First-principles data

With DFT-PBE, we obtain for the bcc molybdenum (001) surface (9.5 Å film) a DOS within ~0.2 eV of EF of 0.978 states/eV per atom.
Calculations on Sb substituting for Mg in Mg2ZnO3 (space group P-3m1) (under +1.2% of biaxial strain in the (0001) plane ({111} on the underlying cubic axes), 1 in 8) with DFT-PBEsol yield a substitution energy E_sub of 7.87 eV.
Calculations on Mo₃Ta (space group Fm3̄m) with DFT-PBE yield a bulk elastic modulus of 246 GPa.
With DFT-PBE, we obtain for a neutral Si-on-P antisite in chalcopyrite MgSiP2 (space group I-42d) (32-atom cell) a total spin magnetic moment of the cell of 0.999 μB and a maximum atom-resolved spin moment of 0.191 μB.